Simulation summary

ferroelectric orthorhombic hafnium dioxide, silicon substituting for hafnium complexed with scandium substituting for hafnium, charge 0, spin 1/2, about C1 symmetry, nucleus: Hf with 7 O at 2.01 to 2.65 Å, 2.65 Å from the atom with the most spin, mean of 2 alike by hybrid DFT (HSE06) (remark: a lower, rearranged state exists; the electron may be partly the host's own; the isotropic part lacks core polarization) → ¹⁷⁷Hf HFC principal value A_ii (lowest in magnitude) -5.47 MHz, intermediate-magnitude principal value of the ¹⁷⁷Hf hyperfine tensor -5.84 MHz, ¹⁷⁷Hf principal hyperfine coupling constant (largest in magnitude) -6.09 MHz